Calculated properties

orthorhombic ScTaPt2Sn2 (space group Pmn2_1, #31)
functional: r²SCAN
electrons per atom (filled shells, Sn 5s): 1.4
band centre from the valence band top (filled shells, Sn 5s): -7.96 eV
electrons per atom (filled shells, Sn 5p): 3.1
band centre from the valence band top (filled shells, Sn 5p): -3.12 eV

cubic Cr3B7O13I boracite
functional: r²SCAN+U
electrons per atom (filled shells, I 5p): 5.5
band centre from the valence band top (filled shells, I 5p): -3.04 eV

cubic Ba2CoNpO6 (space group Fm-3m, #225)
functional: r²SCAN+U
electrons per atom (filled shells, Np 5f): 3.6
band centre from the valence band top (filled shells, Np 5f): -1.80 eV
electrons per atom (filled shells, O 2p): 4.9
band centre from the valence band top (filled shells, O 2p): -2.47 eV

Ti2Fe3Sn (space group P63/mmc)
functional: r²SCAN
electrons per atom (filled shells, Sn 5p): 3.4
band centre from the Fermi level (filled shells, Sn 5p): -3.78 eV